First-principles data

Calculations on a Zn atom (bonded to 4 O at 1.85 to 2.10 Å) in amorphous InGaZnO4 of low density (5.24 g/cm³) (defect-free, quenched sample 4) with r²SCAN (remark: such values missed their lab check; a learned potential made the glass) yield a ⁶⁷Zn quadrupole coupling C_Q (eQV_zz/h) of 28.7 MHz and a quadrupolar asymmetry parameter η_Q of 0.86.